| Formula | Symmetry | Case | Functional | Remark | E_surf [J/m^2] |
|---|---|---|---|---|---|
| K2PtTe2 | Immm, orthorhombic | (110) face | r2SCAN+rVV10 | - | 0.29 |
| Sr2Pt5B2 | P4/mmm, tetragonal | (112) face | LDA | perhaps lowered by a distortion | 1.07 |
| BaPa3N3Te | P4/nmm, tetragonal | (001) face | r²SCAN | - | 0.22 |
| Nb3V7O20 | Cm, monoclinic | (10-1) face | r²SCAN | - | 1.10 |
| Hg8GaGe2AsTe16 | P-4, tetragonal | (001) face | r2SCAN+rVV10 | - | 0.30 |
| Ge2Nb9S6 | P-62m | (22-41) surface | PBEsol | - | 1.27 |
| Pr3Os4Ge13 | Pm-3n, cubic | (100) face | r²SCAN | - | 1.17 |
| ZrGeTe | P4/nmm | (001) surface | r²SCAN | - | 0.07 |